Au4 In1 Sn3 in P2/c; r2SCAN; E$_{form}$ -0.1 eV atom⁻¹
F4 Mn3 O2 in Pmn2$_1$; r²SCAN+U; E$_{form}$ -2.5 eV atom⁻¹